Calculated properties

Wulff shape of cubic (fluorite, Fm-3m) CeO2, bare, built from the faces (100), (110), (111) | r2SCAN+rVV10 (remark: not checked against measurements) | area share of the (111) faces: 100 % | area share of the (100) faces: 0.0 % | area share of the (110) faces: 0.0 %
Wulff shape of polar orthorhombic (Pca21) HfO2, polar axis c, with water at a chemical potential of -1.5 eV from a free molecule's energy at 0 K, built from the faces (001), (010), (011), (100), (101), (110), (111) | r2SCAN+rVV10 (remark: not checked against measurements) | area share of the (111) faces: 42 % | area share of the (100) faces: 11 % | area share of the (010) faces: 7 % | area share of the (001) faces: 9 % | area share of the (110) faces: 17 % | area share of the (011) faces: 6 %